Computed values

We ran r²SCAN on Zr on Al's site in wurtzite AlN (space group P63mc) (charge -1, 2 unpaired electrons) and found that its on-site force constant of Zr (softest direction) is 13.4 eV/Å², its on-site force constant of Zr (intermediate direction) is 25.6 eV/Å² and its on-site force constant of Zr (stiffest direction) is 25.6 eV/Å².